When LiNi2O4 [P4332] (gap: own, wavelength: 365, period: 100, width: 30, height: 150) is calculated with r2SCAN+U, with independent particles, the film refractive index at 365 nm is 2.82 and the extinction coefficient κ of the film at a wavelength of 365 nm is 1.88.

We ran r2SCAN, with independent particles on ZrRuRhAl [F-43m] (gap: HSE06, wavelength: 365, period: 100, width: 28, height: 150) and found that its film refractive index at 365 nm is 4.03 and its extinction coefficient κ of the film at a wavelength of 365 nm is 2.50.